rVV10 gives orthorhombic NbWSSe3 (Pmn2_1, #31) a density of states N(E) averaged over approximately EF ± 0.4 eV of 0.463 states/eV per atom.
EAM (force field) gives orthorhombic Ti4Ag2Al9Fe (Cmmm, #65) (mid pair) a pair association energy (negative favors association) of 0.047 eV.
LDA predicts that germanium replacing silicon (Ge_Si) in orthorhombic plutonium monosilicide (Pnma, #62) (Ge doping level: 25%) has a density of states N(E) averaged over approximately EF ± 0.4 eV of 2.928 states/eV per atom, a spin polarization around the Fermi energy of 80.45 %, a total spin magnetic moment of the cell of 22.7 Bohr magnetons and a maximum local spin moment of 4.924 Bohr magnetons.
r2SCAN gives the (0001) surface of Li3As (P63/mmc) (11.7 Å film) a surface energy σ of 0.48 J/m².
r2SCAN+SOC predicts that the (110) surface of Cs2KInCl6 (Fm-3m) (15.4 Å film) (remark: doubtful: it includes the strain energy of another functional's geometry) has a surface energy σ of 0.18 J/m².
r2SCAN+rVV10 gives orthorhombic Rh4Cu2Ag3 (Immm, #71) (remark: doubtful: it includes the strain energy of another functional's geometry) a heat of formation of 0.24 eV/atom.
MACE-MPA-0 (machine-learned potential) predicts that zinc replacing arsenic (Zn_As) in enargite Cu3AsS4 (on 1 of 4 sublattice sites) has a substitution energy of -0.84 eV.
HSE06 predicts that tetragonal CoPdP(100) (P4/nmm, #129) (film 7.1 angstroms in thickness) (remark: doubtful: it includes the strain energy of another functional's geometry) has a surface energy σ of 1.84 J/m².